{"compound": "hexagonal MgCrB₄", "space_group": "P6/mmm", "method": "DFT (r2SCAN)", "largest spin magnetic moment in an atom-centered sphere [Bohr magnetons]": 2.27}
{"compound": "CoNiP6", "space_group": "C2/m", "method": "DFT (r2SCAN)", "optical absorption per unit volume of a small spherical particle in water between 400 and 700 nm [μm²/μm³]": 6.4, "optical absorption per unit volume of a small spherical particle in water between 700 and 1350 nm [μm²/μm³]": 3.4}
{"compound": "monoclinic BaAlBO₄", "space_group": "Cm", "method": "DFT (r2SCAN)", "Ba-site Vzz [×10²¹ V/m²]": 9.09, "Ba-site field-gradient asymmetry parameter": 0.05, "Ba NQCC (absolute value) [MHz]": 51.9, "highest Ba NQR frequency [MHz]": 26.0, "Al-site Vzz [×10²¹ V/m²]": 0.25, "Al-site field-gradient asymmetry parameter": 0.70}
{"compound": "tetragonal Sr₂Pt₃ZnGa₄", "space_group": "P4̄m2", "method": "DFT (r2SCAN)", "calculated band gap in the presence of spin-orbit coupling [eV]": 0.00}
{"compound": "tetragonal Ni₅Pt₄Au", "space_group": "P4/mmm", "method": "DFT (r2SCAN)", "per-atom electron population of the occupied Ni(3d) states": 8.7, "centroid of the occupied Ni 3d PDOS (EF = 0) [eV]": -1.94, "per-atom electron population of the occupied Pt(5d) states": 9.0, "centroid of the occupied Pt 5d PDOS (EF = 0) [eV]": -3.72, "per-atom electron population of the occupied Au(5d) states": 9.7, "centroid of the occupied Au 5d PDOS (EF = 0) [eV]": -4.92}
{"compound": "Y4PtIn", "space_group": "F-43m", "method": "DFT (r2SCAN)", "DOS at the Fermi level [per eV per atom]": 0.88}
{"compound": "monoclinic VF₃", "space_group": "C2/c", "method": "r²SCAN+U", "Curie temperature (Tc) [K]": 41, "mean-field estimate of the ordering temperature [K]": 59, "asymptotic Curie temperature [K]": 59, "energy span of the magnon dispersion [meV]": 29, "spin-wave stiffness coefficient [meV Å²]": 35, "exchange stiffness parameter [pJ/m]": 0.55}
{"compound": "triclinic HfS₂Br₂", "space_group": "P1̄", "method": "DFT (r2SCAN)", "r2SCAN band gap without spin-orbit coupling [eV]": 1.90}